* Sb on Sn's site beside a vacancy of S in free-standing monolayer 1T-SnS2: HSE06 (remark: such sites, shapes and spins missed their lab check) net spin moment (charge +2) 1 μB, distance from the Sb atom to its nearest neighbour, S (charge +2) 2.41 Å, Bader charge of the Sb atom (charge +2) 1.44 e, net spin moment (charge +1) 0.0 μB, distance from the Sb atom to its nearest neighbour, S (charge +1) 2.48 Å, Bader charge of the Sb atom (charge +1) 1.28 e
* aqueous-phase scission of the silicon–oxygen bond in Si(OSiH₃)₂(OH)-OSiH₃ (a molecular model for SiO₂) by HCl, microsolvated by 3 additional H2O, c(preassociated etchant) = 1 mol/L, direct path without an adduct: ωB97M-V/SMD//B3LYP-D4 (remark: this method missed its lab check) electronic energy of the reactant complex relative to the separated reactants -42.0 kJ/mol, electronic energy of the transition state relative to the separated reactants (Si-Cl forms, Si-O breaks and 2 H transfers) 31.0 kJ/mol, electronic energy of the product complex relative to the separated reactants 6.3 kJ/mol